DFT results

| crystal | symmetry | case | experimental value | theory | remark | result |
|---|---|---|---|---|---|---|
| Cs2SBr3I3 | R3m | - | - | SevenNet-l3i5 (machine-learned potential) | without LO-TO splitting | highest zone-center phonon frequency 235 cm⁻¹ |
| IrHf2NbO8 | No. 35 | - | - | PBEsol | - | calculated smallest direct gap 0.618 eV |
| NaPdIn | No. 216 | under 1.5 GPa pressure | - | PBEsol | - | calculated band gap 0.00 eV |
| ZrS2 | No. 225 | - | ZrS2 (P-3m1): band gap 1.7 eV | r2SCAN+rVV10 | doubtful: the gap is so narrow that the bands may be crossed or inverted | calculated band gap 0.09 eV |
| TaGeC2 | No. 186 | lattice fixed to that of TaSiC2 | - | LDA | - | lowest optical phonon at the zone centre (negative if imaginary) 41.61 cm⁻¹ |
| wurtzite CdSe | P63mc | - | - | PET-OMAD-S (machine-learned potential) | - | lowest optical phonon at the zone centre (negative if imaginary) 31.75 cm⁻¹ |
| ordered HgS0.5Te0.5 | No. 156 | - | - | PET-MAD-S 1.6 (machine-learned potential) | - | bulk modulus 43 GPa |
| LuScSi2O7 | No. 5 | applied [010]–[001] shear of +5.4% | - | PBEsol | - | energy relative to the unstrained cell 7.921 meV/atom; shear stress 3.927 GPa; hole mass (harmonic mean over directions) 2.463 m_e |